crystal; case; method; remark; theoretical electronic band gap (counting any defect levels) [eV]
cation-anion co-doped m-ZrO2 (P21/c), Ta on 6.25% of cation sites, N on 3.12% of anion sites; zero external stress, random alloy modelled by one Zr30Ta2O62N2 SQS; HSE06 on r2SCAN+rVV10 geometries; not checked against measurements; 4.68